First-principles data

La2HfRh4Ge3 (P-4m2), neutral Hf interstitial, 30-atom cell; r2SCAN+SOC; DOS within ~0.4 eV of E_F: 0.552 states/eV per atom
enargite-type Cu₃S₄Sb, Zr-on-Cu substitution (site 2 of 2), 1 out of 12; HSE (remark: doubtful: a missing or small moment may come from starting with too little spin, or none); DOS within ~0.4 eV of E_F: 0.259 states/eV per atom
NaNiO₂ (P2₁/c), (010) face, 13.5 Å thick film; r²SCAN; net spin moment: 0.25 Bohr magnetons per atom
Ag₅HfMg₄ (P4/mmm), (101) face, 9.4 Å thick film; WC; workfunction: 3.36 eV
Cs2AgAuCl6 (I4/mmm), (100) surface, 7.2 Å film; LDA (remark: doubtful: it includes the strain energy of another functional's geometry); E_surf: 0.25 J m⁻²
MnSn4Te5 (I4), (110) surface, 13.8 Å film; HSE12s (remark: not the ground state); EA: 3.72 eV
Heusler Co₂MnSn, Cu-on-Co substitution, 1 out of 16; GGA-PBEsol (remark: doubtful); total spin moment m_s of the cell: 39.53 μB
rock-salt AsIn, Br-on-As substitution, 1 out of 16; HSE (remark: doubtful: it includes the strain energy of another functional's geometry); substitution energy: -1.70 eV
HfSe₄Te (C2/m); optB88-vdW; harmonic average of the effective mass of holes over crystal directions: 0.144 m_0
Ag3SiTe4 (I-42m); TM (remark: doubtful: it includes the strain energy of another functional's geometry); E_f: 0.06 eV atom⁻¹
HLa₂LiO₃ (Immm), Zr-on-La substitution, 5.56% Zr-doped; HSE; theoretical maximum gap around the Fermi energy: 2.907 eV; theoretical electronic gap between occupied and empty levels: 0.000 eV
NaCl-type SnTe, N-on-Te substitution, 1 out of 16; PET-MAD-S 1.6 (machine-learned potential); substitution energy: 1.98 eV
Hf2N (Pnnm), (010) surface, 10.9 Å film; r²SCAN; workfunction: 3.68 eV
Bi₂GeMnS₆ (R3); PBEsol+DMFT (remark: not the ground state; doubtful: the result may owe much to the strain of another method's geometry); max. long-lived d moment (PM state): 3.656 μB; maximum equal-time d-shell moment: 3.836 μB
AgBiOSe (P4/nmm); GGA-PBEsol; stiffness matrix element C13: 57.85 GPa; stiffness matrix element C33: 100.5 GPa; stiffness matrix element C44: 36.04 GPa; isotropic Poisson ratio (VRH): 0.306; longitudinal sound velocity v_l (polycrystalline): 3.793 km s⁻¹; shear sound speed (polycrystalline): 2.004 km s⁻¹
HgIn₄Te₃ (P2/c), neutral Hg antisite on the In site (next to 2 Hg and 4 Te), 32-site supercell, all Δμ = 0 relative to the elemental phases; HSE (remark: doubtful: it includes the strain energy of another functional's geometry); E_f: 0.25 eV
pyrite-type N₂Sn, (001) face, 12.7 Å thick film; PET-MAD-S 1.6 (machine-learned potential); E_surf: 1.38 J m⁻²
NbO₄Y (P2/c); BLYP (remark: doubtful: it includes the strain energy of another functional's geometry); E_f: -3.33 eV atom⁻¹
BiIrO₈Sc₂ (Cmmm), neutral Ir antisite on the Sc site, 24-atom supercell; BLYP (remark: not the ground state; doubtful); total spin moment m_s of the cell: 0.157 μB; largest local magnetic moment (spin contribution): 0.130 μB
CaCoGa₄ (Pmma); r²SCAN; DOS within ~0.4 eV of E_F: 0.302 states/eV per atom
Hg₂Mg₃Se₅ (I-4m2); HSE; atomic volume: 27.6 A^3/atom
Mg₅O₆Zn (R32); M05-2X; theoretical maximum gap around the Fermi energy: 7.856 eV; theoretical electronic gap between occupied and empty levels: 7.856 eV
Ba₃Pt₃Sr (R-3), neutral vacant Sr site, 28-atom supercell; r²SCAN; DOS within ~0.4 eV of E_F: 0.495 states/eV per atom
BaGa₂Mg₅ (Immm), neutral vacant Ba site, 32-site supercell, all Δμ = 0 relative to the elemental phases; HSE (remark: doubtful: it includes the strain energy of another functional's geometry); E_f: 3.13 eV